First-principles data

Sr2CaB2O6 (space group C2/m) by TASK -> electron band mass 0.72 m0